Computed values

* Ca2Ir4ZnGe3 [C222], Ga substituting for Ge (5-fold site), 1 in 9: MACE-MPA-0 (machine-learned potential) ΔE_sub 0.4 eV
* Au-Ag compound Au3Ag8, slab model of the (100) surface, about 9 Å thick ({510} on the underlying cubic axes), with Zn for the outermost Ag: HSE06 work function Φ 4.1 eV